* CaWO$_4$ in I4$_1$/amd, $\mathrm{N_{O}}$, 1 of 24 replaced: DFT (r2SCAN) net spin moment of the cell 1 μB
* FeAsO$_4$ in C2, $\mathrm{Sn_{Fe}}$, 1 of 4 replaced: DFT-PBEsol (remark: doubtful: the moment doesn't fit the electron count, so bands are partly filled on this k-mesh) net spin moment of the cell 4.679 μB, largest spin moment on one atom 3.591 μB
* Fr$_3$IrF$_6$ in Fm$\bar{3}$m, neutral $\mathrm{O_{i}}$, supercell of 30 atoms: DFT (r2SCAN) net spin moment of the cell 2 μB
* Ga$_4$Al$_4$NP$_7$ in Cm, neutral $\mathrm{V_{P}}$ (site 3 of 7), supercell of 32 atoms: AK13 (remark: doubtful: the moment doesn't fit the electron count, so bands are partly filled on this k-mesh) net spin moment of the cell 0.555 μB, largest spin moment on one atom 0.114 μB
* Mg3MnO4 in Cmmm, neutral Mn vacancy, 32-atom cell: WC net spin moment of the cell 4.982 μB, largest spin moment on one atom 4.274 μB
* BaTeI in C2/m, $\mathrm{Se_{I}}$, 1 of 10 replaced: hybrid DFT (HSE06) (remark: doubtful) net spin moment of the cell 1 μB
* La$_2$Sn$_2$O$_7$ in Fd$\bar{3}$m, $\mathrm{Fe_{Sn}}$, 1 of 8 replaced: DFT-PBEsol (remark: doubtful: the cell isn't fully relaxed) net spin moment of the cell 4 μB, largest spin moment on one atom 3.252 μB
* GeI$_2$ in R$\bar{3}$m, $\mathrm{Te_{I}}$ (site 2 of 3), dopant: Te, 16.7%: rev-vdW-DF2 (remark: doubtful) net spin moment of the cell 0.264 μB, largest spin moment on one atom 0.058 μB
* MgZnIn4O8 in R3m, Cd substituting for In (4-fold site), 12.5% Cd: DFT (LDA) net spin moment of the cell 1 μB, largest spin moment on one atom 0.145 μB
* chalcopyrite AgAlTe$_2$, $\mathrm{Mo_{Al}}$, 1 of 8 replaced: DFT (r2SCAN) net spin moment of the cell 1 μB, largest spin moment on one atom 0.796 μB
* 6H-perovskite Ba$_3$LaRu$_2$O$_9$, $\mathrm{Re_{Ru}}$, 1 of 4 replaced: HLE16 (remark: doubtful: the moment doesn't fit the electron count, so bands are partly filled on this k-mesh) net spin moment of the cell 7.405 μB, largest spin moment on one atom 1.845 μB
* BaSr2Hf3O9 in P4/mmm, Y substituting for Hf (site 1 of 2), 1 in 6: DFT (r2SCAN) net spin moment of the cell 1 μB, largest spin moment on one atom 0.101 μB
* AlN in Fm$\bar{3}$m, $\mathrm{Fe_{Al}}$, 1 of 16 replaced: BEEF-vdW net spin moment of the cell 5 μB, largest spin moment on one atom 3.791 μB
* Sr$_3$CaHf$_4$O$_{12}$ in Pm, $\mathrm{Lu_{Hf}}$ (site 2 of 2), 1 of 8 replaced: AK13 net spin moment of the cell 1 μB, largest spin moment on one atom 0.119 μB
* Ta2VO6 in P42/mnm, Pt substituting for Ta, 1 in 8: DFT-PBEsol (remark: not the ground state; doubtful: the moment doesn't fit the electron count, so bands are partly filled on this k-mesh) net spin moment of the cell 8.333 μB, largest spin moment on one atom 1.722 μB
* BeZnI$_4$ in I222, $\mathrm{In_{Zn}}$, 1 of 8 replaced: DFT (LDA) net spin moment of the cell 1.002 μB, largest spin moment on one atom 0.254 μB
* Ti$_4$VO$_8$ in C2/m, neutral $\mathrm{Vac_{Ti}}$ (site 1 of 3), supercell of 26 atoms: DFT (r2SCAN) (remark: doubtful) net spin moment of the cell 3.961 μB
* KC$_2$N$_2$I in C2/m, neutral $\mathrm{V_{K}}$, supercell of 24 atoms: DFT-PBEsol (remark: doubtful: the moment doesn't fit the electron count, so bands are partly filled on this k-mesh) net spin moment of the cell 0.778 μB, largest spin moment on one atom 0.094 μB
* chalcopyrite ZnSiP2 in I-42d, Pb substituting for Zn, 1 in 8: DFT (r2SCAN) (remark: doubtful) net spin moment of the cell 0.221 μB, largest spin moment on one atom 0.025 μB
* fcc Ni, $\mathrm{Sn_{Ni}}$, 1 of 27 replaced: TM (remark: doubtful) net spin moment of the cell 14.65 μB
* bixbyite In$_2$O$_3$ in Ia$\bar{3}$, $\mathrm{Cr_{In}}$ (site 1 of 2), 1 of 16 replaced: DFT-PBEsol net spin moment of the cell 2.926 μB, largest spin moment on one atom 2.494 μB
* Cs2KIrO6 in Fm-3m, Cl substituting for O, 1 in 24: MS1 (remark: doubtful: the moment doesn't fit the electron count, so bands are partly filled on this k-mesh) net spin moment of the cell 0.779 μB, largest spin moment on one atom 0.343 μB
* A15 Mo$_3$Ge, $\mathrm{Fe_{Ge}}$, 1 of 8 replaced: DFT-PBEsol (remark: doubtful) net spin moment of the cell 2.622 μB
* ThNCl in P4/nmm, $\mathrm{Se_{Cl}}$, 1 of 16 replaced: r²SCAN+D4 net spin moment of the cell 1 μB, largest spin moment on one atom 0.172 μB